MgCaSiS₄ (#62) | r2SCAN+U, at the ground state's structure | estimated energy separation from the Ce³⁺ 5d state to the conduction band minimum: 1.19 eV